Calculated properties

According to PBEsol, (Zn, H) co-doped anatase TiO2 (1 Zn_Ti + 2 H_i in 16 f.u.) (lowest-energy configuration found, zero stress, space group P1, axes of the ideal anatase cell with a ≤ b) (remark: the same calculation in r2SCAN+rVV10 missed its lab check) has a soft-mode frequency along a of 235 cm-1, a soft-mode frequency along b of 235 cm-1, a soft-mode frequency along c of 319 cm-1, a soft-mode share of the ionic permittivity along a of 0.12, a soft-mode share of the ionic permittivity along b of 0.23 and a soft-mode share of the ionic permittivity along c of 0.13.
At the PBEsol level, rocksalt MgO with 2 Hf_Mg and 2 V_Mg per 16 f.u. (most favorable arrangement found, cell and ions relaxed, space group C2/m, referred to pseudo-cubic axes a ≤ b ≤ c) (remark: the same calculation in r2SCAN+rVV10 missed its lab check) shows a soft-mode frequency along a of 353 cm-1, a soft-mode frequency along b of 229 cm-1, a soft-mode frequency along c of 229 cm-1, a soft-mode share of the ionic permittivity along a of 0.12, a soft-mode share of the ionic permittivity along b of 0.22 and a soft-mode share of the ionic permittivity along c of 0.22.
According to LDA, (Lu, F) co-doped anatase TiO2 (1 Lu_Ti + 1 F_O in 16 f.u.) (lowest-energy configuration found, zero stress, space group Pmm2, ideal anatase axes a ≤ b) (remark: the same calculation in r2SCAN+rVV10 missed its lab check; functionals disagree on whether it's polar; the cell is polar, so this may be a frozen ferroelectric's response) has a soft-mode frequency along a of 247 cm-1, a soft-mode frequency along b of 46 cm-1, a soft-mode frequency along c of 327 cm-1, a soft-mode share of the ionic permittivity along a of 0.50, a soft-mode share of the ionic permittivity along b of 0.26 and a soft-mode share of the ionic permittivity along c of 0.34.
At the PBEsol level, perovskite BaTiO3 with 1 Zn for Ti and 2 Ta for Ti in 8 formula units (lowest arrangement found, stress-free, space group Cm, pseudocubic axes a ≤ b ≤ c) (remark: the same calculation in r2SCAN+rVV10 missed its lab check; the cell is polar, so this may be a frozen ferroelectric's response) shows a soft-mode frequency along a of 107 cm-1, a soft-mode frequency along b of 85 cm-1, a soft-mode frequency along c of 85 cm-1, a soft-mode share of the ionic permittivity along a of 0.22, a soft-mode share of the ionic permittivity along b of 0.14 and a soft-mode share of the ionic permittivity along c of 0.14.
According to LDA, a (110) superlattice of rock-salt MgO and ZnO (2 and 1 cation planes in turn, stress-free, space group Immm, pseudocubic axes a ≤ b) (remark: the same calculation in r2SCAN+rVV10 missed its lab check) has a soft-mode frequency along a of 164 cm-1, a soft-mode frequency along b of 164 cm-1, a soft-mode frequency along c of 234 cm-1, a soft-mode share of the ionic permittivity along a of 0.16, a soft-mode share of the ionic permittivity along b of 0.16 and a soft-mode share of the ionic permittivity along c of 0.23.
At the LDA level, the Ruddlesden-Popper phase Ba5Hf4O13 (stress-free, space group Ccce, the ideal Ruddlesden-Popper cell's axes a ≤ b) (remark: the same calculation in r2SCAN+rVV10 missed its lab check; its symmetry isn't settled) shows a soft-mode frequency along a of 105 cm-1, a soft-mode frequency along b of 105 cm-1, a soft-mode frequency along c of 119 cm-1, a soft-mode share of the ionic permittivity along a of 0.23, a soft-mode share of the ionic permittivity along b of 0.23 and a soft-mode share of the ionic permittivity along c of 0.32.
At the r2SCAN+rVV10 level, La/N co-doped SrZrO3 perovskite (1 La replacing Sr and 1 N replacing O per 8 f.u.) (min-energy config. found, stress = 0, SG Pm, axes a_pc ≤ b_pc ≤ c_pc) (remark: this method missed its lab check; the cell is polar, so this may be a frozen ferroelectric's response) shows a soft-mode frequency along a of 150 cm-1, a soft-mode frequency along b of 154 cm-1, a soft-mode frequency along c of 117 cm-1, a soft-mode share of the ionic permittivity along a of 0.14, a soft-mode share of the ionic permittivity along b of 0.13 and a soft-mode share of the ionic permittivity along c of 0.23.
At the PBEsol level, perovskite CaTiO3 with 1 Mg for Ti and 1 W for Ti in 8 formula units (lowest arrangement found, stress-free, space group P1, pseudocubic axes a ≤ b ≤ c) (remark: the same calculation in r2SCAN+rVV10 missed its lab check; the cell is polar, so this may be a frozen ferroelectric's response) shows a soft-mode frequency along a of 104 cm-1, a soft-mode frequency along b of 49 cm-1, a soft-mode frequency along c of 49 cm-1, a soft-mode share of the ionic permittivity along a of 0.12, a soft-mode share of the ionic permittivity along b of 0.54 and a soft-mode share of the ionic permittivity along c of 0.37.
According to r2SCAN+rVV10, Ruddlesden-Popper-type Sr4Ti3O10 with calcium substituting for 1 of the strontium atoms in 2 formula units (σ = 0, SG P1, aristotype RP axes, a ≤ b) (remark: this method missed its lab check; the cell is polar, so this may be a frozen ferroelectric's response) has a soft-mode frequency along a of 76 cm-1, a soft-mode frequency along b of 87 cm-1, a soft-mode frequency along c of 187 cm-1, a soft-mode share of the ionic permittivity along a of 0.15, a soft-mode share of the ionic permittivity along b of 0.19 and a soft-mode share of the ionic permittivity along c of 0.17.
According to LDA, anatase TiO2 with 1 Lu for Ti and 1 interstitial H in 16 formula units (lowest arrangement found, stress-free, space group Pm, the ideal anatase cell's axes a ≤ b) (remark: the same calculation in r2SCAN+rVV10 missed its lab check) has a soft-mode frequency along a of 52 cm-1, a soft-mode frequency along b of 245 cm-1, a soft-mode frequency along c of 319 cm-1, a soft-mode share of the ionic permittivity along a of 0.11, a soft-mode share of the ionic permittivity along b of 0.45 and a soft-mode share of the ionic permittivity along c of 0.12.
At the LDA level, a perovskite SrZrO3 supercell of 8 formula units with 1 Sr vacancy and 1 O vacancy (min-energy config. found, stress = 0, SG Pm, axes a_pc ≤ b_pc ≤ c_pc) (remark: the same calculation in r2SCAN+rVV10 missed its lab check) shows a soft-mode frequency along a of 220 cm-1, a soft-mode frequency along b of 222 cm-1, a soft-mode frequency along c of 216 cm-1, a soft-mode share of the ionic permittivity along a of 0.12, a soft-mode share of the ionic permittivity along b of 0.17 and a soft-mode share of the ionic permittivity along c of 0.23.
According to r2SCAN+rVV10, Ba/Hf co-doped SrTiO3 perovskite (6 Ba replacing Sr and 6 Hf replacing Ti per 8 f.u.) (Cm structure, one quasi-random supercell, no external stress, pseudo-cubic axes a, b, c from shortest to longest) (remark: this method missed its lab check; the cell is polar, so this may be a frozen ferroelectric's response; omits the quantum motion that keeps real SrTiO3 non-polar) has a soft-mode frequency along a of 168 cm-1, a soft-mode frequency along b of 168 cm-1, a soft-mode frequency along c of 72 cm-1, a soft-mode share of the ionic permittivity along a of 0.22, a soft-mode share of the ionic permittivity along b of 0.22 and a soft-mode share of the ionic permittivity along c of 0.17.
At the r2SCAN+rVV10 level, Na/Ta co-doped BaTiO3 perovskite (4 Na replacing Ba and 4 Ta replacing Ti per 8 f.u.) (monoclinic Cc, single special quasirandom structure at zero stress, pseudocubic axes a ≤ b ≤ c) (remark: this method missed its lab check; the cell is polar, so this may be a frozen ferroelectric's response; its force constants are noisier than usual) shows a soft-mode frequency along a of 60 cm-1, a soft-mode frequency along b of 32 cm-1, a soft-mode frequency along c of 32 cm-1, a soft-mode share of the ionic permittivity along a of 0.15, a soft-mode share of the ionic permittivity along b of 0.38 and a soft-mode share of the ionic permittivity along c of 0.38.
At the PBEsol level, LaLuO3 with the perovskite structure (biaxially strained (111) film, ε = -2%, space group P21/c, pseudo-cubic frame with a ≤ b ≤ c) (remark: the same calculation in r2SCAN+rVV10 missed its lab check; r2SCAN+rVV10 missed a lab check of how strain shifts anatase's soft mode) shows a soft-mode frequency along a of 88 cm-1, a soft-mode frequency along b of 133 cm-1, a soft-mode frequency along c of 133 cm-1, a soft-mode share of the ionic permittivity along a of 0.34, a soft-mode share of the ionic permittivity along b of 0.18 and a soft-mode share of the ionic permittivity along c of 0.18.
At the r2SCAN+rVV10 level, perovskite BaTiO3 with 6 Ba replaced by Pb in a supercell of 8 formula units (single SQS realization in space group P4mm, no external stress, a ≤ b ≤ c in the pseudocubic frame) (remark: this method missed its lab check; the cell is polar, so this may be a frozen ferroelectric's response) shows a soft-mode frequency along a of 69 cm-1, a soft-mode frequency along b of 69 cm-1, a soft-mode frequency along c of 97 cm-1, a soft-mode share of the ionic permittivity along a of 0.33, a soft-mode share of the ionic permittivity along b of 0.33 and a soft-mode share of the ionic permittivity along c of 0.12.
At the r2SCAN+rVV10 level, the Ruddlesden-Popper phase Ca4Hf3O10 ((001) film coherently strained by 0% in plane, P21/c, undistorted RP cell frame with a ≤ b) (remark: this method missed its lab check; the Ruddlesden-Popper cell can't hold tilts that may lower it; r2SCAN+rVV10 missed a lab check of how strain shifts anatase's soft mode) shows a soft-mode frequency along a of 179 cm-1, a soft-mode frequency along b of 179 cm-1, a soft-mode frequency along c of 129 cm-1, a soft-mode share of the ionic permittivity along a of 0.14, a soft-mode share of the ionic permittivity along b of 0.14 and a soft-mode share of the ionic permittivity along c of 0.12.
According to LDA, perovskite-phase SrTiO3 with 2 sodium substituted for strontium and 1 oxygen vacancy for every 8 formula units (min-energy config. found, stress = 0, SG Pm, axes a_pc ≤ b_pc ≤ c_pc) (remark: the same calculation in r2SCAN+rVV10 missed its lab check; the cell is polar, so this may be a frozen ferroelectric's response; its symmetry isn't settled; omits the quantum motion that keeps real SrTiO3 non-polar) has a soft-mode frequency along a of 55 cm-1, a soft-mode frequency along b of 65 cm-1, a soft-mode frequency along c of -5 cm-1, a soft-mode share of the ionic permittivity along a of 0.12, a soft-mode share of the ionic permittivity along b of 0.11 and a soft-mode share of the ionic permittivity along c of 1.
According to r2SCAN+rVV10, TiO2 in the rutile structure with Ti partially replaced by Nd and Ta (1 and 1, respectively, in 8 formula units) (minimum-energy configuration among those examined, no residual stress, sp. gr. P1, rutile parent-cell axes (a ≤ b)) (remark: this method missed its lab check; functionals give different forms of the rutile cell; the cell is polar, so this may be a frozen ferroelectric's response; undoped rutile TiO2 comes out much too soft) has a soft-mode frequency along a of 193 cm-1 and a soft-mode share of the ionic permittivity along a of 0.35.
According to PBEsol, a (100) superlattice of rutile TiO2 and ZrO2 (7 and 1 cation planes in turn, stress-free, space group P2, the ideal rutile cell's axes) (remark: the same calculation in r2SCAN+rVV10 missed its lab check; the rutile cell can't hold a distortion that may lower it; functionals disagree on whether it's polar; the cell is polar, so this may be a frozen ferroelectric's response; undoped rutile TiO2 comes out much too soft) has a soft-mode frequency along a of 132 cm-1, a soft-mode frequency along b of 132 cm-1, a soft-mode frequency along c of 95 cm-1, a soft-mode share of the ionic permittivity along a of 0.19, a soft-mode share of the ionic permittivity along b of 0.53 and a soft-mode share of the ionic permittivity along c of 0.21.
According to r2SCAN+rVV10, perovskite SrHfO3 with 2 Er for Hf and 1 O vacancy in 8 formula units (lowest arrangement found, stress-free, space group Pm, pseudocubic axes a ≤ b ≤ c) (remark: this method missed its lab check) has a soft-mode frequency along a of 71 cm-1, a soft-mode frequency along b of 221 cm-1, a soft-mode frequency along c of 221 cm-1, a soft-mode share of the ionic permittivity along a of 0.12, a soft-mode share of the ionic permittivity along b of 0.14 and a soft-mode share of the ionic permittivity along c of 0.12.
At the r2SCAN+rVV10 level, a BaTiO3–CaTiO3 perovskite superlattice with (111) orientation (2:2 layering, zero stress, R3, pc axes labelled a ≤ b ≤ c) (remark: this method missed its lab check; the cell is polar, so this may be a frozen ferroelectric's response) shows a soft-mode frequency along a of 168 cm-1, a soft-mode frequency along b of 168 cm-1, a soft-mode frequency along c of 168 cm-1, a soft-mode share of the ionic permittivity along a of 0.22, a soft-mode share of the ionic permittivity along b of 0.22 and a soft-mode share of the ionic permittivity along c of 0.22.